Simulation summary

a-InGaZnO4 model prepared by cooling at 270 K/ps, O vacancy holding one H (charge 0; as H on metal; the missing O was bonded to 2 In and 1 Zn; nearest metals In at 1.8 Å, In at 2.0 Å, In at 2.6 Å, Ga at 3.2 Å and Ga at 3.3 Å) by HSE (remark: not checked against measurements; a learned potential made the glass) -> ΔE vs. the mean of the q+1 and q−1 charge states (state q never stable if ΔE > 0) 1.14 eV
Ga2O3 with an amorphous structure, O vacancy (charge +1; the missing O was bonded to 3 Ga; nearest metals Ga at 1.7 Å, Ga at 2.1 Å, Ga at 2.4 Å, Ga at 2.6 Å and Ga at 3.3 Å) by HSE (remark: not checked against measurements; a learned potential made the glass) -> ΔE vs. the mean of the q+1 and q−1 charge states (state q never stable if ΔE > 0) 0.37 eV